DFT results

## Ti(AsO$_{4}$)F (C2/c), at 300 K
DFT (r2SCAN) results
median phonon group velocity (heat-carrying modes, κ$_{max}$ direction): 2.8 km s⁻¹
median relaxation time of heat-carrying phonons along the highest-κ direction: 5.4 ps

## Ni2P2Se3S3 (P1), at 300 K
r²SCAN+rVV10 results
median group velocity of heat-carrying phonons along the direction of lowest thermal conductivity: 1.7 km s⁻¹
median relaxation time of heat-carrying phonons along the lowest-κ direction: 63 ps

## USb$_{2}$O$_{6}$ (C2/m), at 300 K
r²SCAN+rVV10 results
median group velocity of heat-carrying phonons along the direction of lowest thermal conductivity: 1.4 km s⁻¹
median relaxation time of heat-carrying phonons along the lowest-κ direction: 22 ps

## Bi$_{2}$TeS$_{2}$ (R3m), at 300 K
r²SCAN+rVV10 results
median phonon group velocity (heat-carrying modes, κ$_{max}$ direction): 1.2 km s⁻¹
median relaxation time of heat-carrying phonons along the highest-κ direction: 18 ps

## CsVI$_{3}$ (P6$_{3}$/mmc), at 300 K
r²SCAN+U+rVV10 results
median phonon group velocity (heat-carrying modes, κ$_{max}$ direction): 1.2 km s⁻¹
median relaxation time of heat-carrying phonons along the highest-κ direction: 3.0 ps

## K$_{2}$Sc$_{2}$SnS$_{6}$ (C2/m), at 600 K
r²SCAN+rVV10 results
median phonon group velocity (heat-carrying modes, κ$_{max}$ direction): 2.3 km s⁻¹
median relaxation time of heat-carrying phonons along the highest-κ direction: 3.3 ps

## demicheleite-(Cl) (BiSCl) (Pnma), at 300 K
r²SCAN+rVV10 results
median phonon group velocity (heat-carrying modes, κ$_{max}$ direction): 1.4 km s⁻¹
median relaxation time of heat-carrying phonons along the highest-κ direction: 7.8 ps

## BaAu2GeS4 (I222), at 300 K
r²SCAN+rVV10 results
median group velocity of heat-carrying phonons along the direction of lowest thermal conductivity: 0.96 km s⁻¹
median relaxation time of heat-carrying phonons along the lowest-κ direction: 15 ps

## MgNiSiO4 (Pnma), at 300 K
r²SCAN+U results
median group velocity of heat-carrying phonons along the direction of lowest thermal conductivity: 3.1 km s⁻¹
median relaxation time of heat-carrying phonons along the lowest-κ direction: 14 ps

## BaSr$_{2}$CaSb$_{2}$O (I4mm), at 300 K
r²SCAN+rVV10 results
median group velocity of heat-carrying phonons along the direction of lowest thermal conductivity: 1.7 km s⁻¹
median relaxation time of heat-carrying phonons along the lowest-κ direction: 26 ps

## Rb$_{2}$MnO$_{3}$ (Cmcm), at 300 K
r²SCAN+U results
median group velocity of heat-carrying phonons along the direction of lowest thermal conductivity: 1.7 km s⁻¹
median relaxation time of heat-carrying phonons along the lowest-κ direction: 3.0 ps

## olivine-type Mg$_{2}$SiS$_{4}$ (Pnma), at 300 K
DFT (r2SCAN) results
median group velocity of heat-carrying phonons along the direction of lowest thermal conductivity: 2.4 km s⁻¹
median relaxation time of heat-carrying phonons along the lowest-κ direction: 10 ps

## Tl$_{2}$Cu$_{2}$NpS$_{4}$ (C2/m), at 300 K
DFT (r2SCAN) results
median group velocity of heat-carrying phonons along the direction of lowest thermal conductivity: 1.0 km s⁻¹
median relaxation time of heat-carrying phonons along the lowest-κ direction: 13 ps

## KYCu2O4 (P4/mmm), at 300 K
DFT (r2SCAN) results
median group velocity of heat-carrying phonons along the direction of lowest thermal conductivity: 1.6 km s⁻¹
median relaxation time of heat-carrying phonons along the lowest-κ direction: 7.5 ps

## Mg$_{2}$ZnBN$_{3}$ (P6$_{3}$/mmc), at 600 K
DFT (r2SCAN) results
median phonon group velocity (heat-carrying modes, κ$_{max}$ direction): 2.8 km s⁻¹
median relaxation time of heat-carrying phonons along the highest-κ direction: 4.7 ps

## CuMoO4-III (P-1), at 600 K
DFT (r2SCAN) results
median phonon group velocity (heat-carrying modes, κ$_{max}$ direction): 2.5 km s⁻¹
median relaxation time of heat-carrying phonons along the highest-κ direction: 2.7 ps